DFT results

Within SevenNet-l3i5 (machine-learned potential), HCrO<sub>2</sub> (space group #6) (+1.2% [001] uniaxial strain) (remark: doubtful) is found to have an energy relative to the unstrained cell of 0.503 meV/atom and a uniaxial stress, positive in tension of 1.521 GPa. AgInW2O8 (space group P2/c) (-0.8% biaxial strain in the (001) plane) was studied in MACE-MPA-0 (machine-learned potential), where its energy relative to the unstrained cell equals 0.704 meV/atom and its mean in-plane stress, positive in tension equals -1.076 GPa. Within PET-MAD-S 1.6 (machine-learned potential), double perovskite LiSr<sub>2</sub>ReO<sub>6</sub> (space group #225) (+3% [111] uniaxial strain) is found to have an energy relative to the unstrained cell of 5.877 meV/atom and a uniaxial stress, positive in tension of 5.122 GPa. Within SevenNet-0 (machine-learned potential), CSi<sub>3</sub> (space group #156) (-1% (0001) biaxial strain) is found to have an energy relative to the unstrained cell of 0.926 meV/atom and a mean in-plane stress, positive in tension of -1.006 GPa. Within EAM (force field), FeCo<sub>6</sub>Pt<sub>7</sub> (space group #123) (-1% (001) biaxial strain) is found to have an energy relative to the unstrained cell of 1.365 meV/atom and a mean in-plane stress, positive in tension of -1.740 GPa. Within WC, ordered Ga<sub>0.25</sub>Al<sub>0.75</sub>N (space group #215) (-1% (001) biaxial strain) is found to have an energy relative to the unstrained cell of 1.947 meV/atom and a mean in-plane stress, positive in tension of -2.796 GPa. Within PET-OMAD-S (machine-learned potential), CuInSn<sub>2</sub>P<sub>4</sub> (space group #82) (+3.6% shear deformation between [100] and [001]) is found to have an energy relative to the unstrained cell of 4.035 meV/atom and a shear stress of 1.552 GPa. Within EAM (force field), Fe<sub>2</sub>PtNi<sub>5</sub> (space group #123) (+1% [001] uniaxial strain) is found to have an energy relative to the unstrained cell of 0.287 meV/atom and a uniaxial stress, positive in tension of 0.840 GPa.